DFT results

| crystal | symmetry | theory | net spin moment [μB per atom] |
|---|---|---|---|
| trigonal ScMgAgBr₆ | P312 | optB86b-vdW | 0.00 |
| trigonal Al₄Sb₂O₉ | P3̄c1 | r²SCAN | 0.00 |
| cubic BiSr₂Li | Fm3̄m | HSE06 | 0.00 |
| GaCsSe₂-mC16 | - | r²SCAN+rVV10 | 0.00 |
| Li2Hg2Te3 | I-4m2 | r²SCAN+rVV10 | 0.00 |
| monoclinic HfGeTe₃ | C2/m | r²SCAN+rVV10 | 0.00 |
| MoTe2O7 | P21/c | r²SCAN | 0.00 |
| tetragonal ZrBiCl₆ | I4/m | r²SCAN+D4 | 0.00 |
| monoclinic Hf₃MgS₆ | C2/m | PBEsol | 0.00 |
| hexagonal tungstic oxide | P6₃ | r²SCAN | 0.00 |
| monoclinic ScO(OH)·H₂O | P2₁ | r²SCAN | 0.00 |
| fluorite-type lanthanum dihydride | - | r²SCAN+rVV10 | 0.00 |
| cubic SnTiBa₂O₆ | Fm3̄m | r²SCAN+rVV10 | 0.00 |
| orthorhombic NaKSe | Pnma | r²SCAN+rVV10 | 0.00 |
| tetragonal In₅YbK | P4/mmm | r²SCAN | 0.00 |
| rock-salt AgCl | Fm-3m | PBE0 | 0.00 |